Computed values

CGeTi2 MAX phase, spin-orbit: if heavy | linear response in r2SCAN | electron-phonon coupling parameter λel-ph 0.36
Sc-Rh-In compound Sc2Rh3In [P-3m1] | linear response in r2SCAN | electron-phonon coupling parameter λel-ph 0.07
Sc5AsSe4 [I4/m] | linear response in r2SCAN | electron-phonon coupling parameter λel-ph 0.53
vanadium carbide (V3C2) [R-3m], spin-orbit: if heavy | linear response in r2SCAN | electron-phonon coupling parameter λel-ph 0.31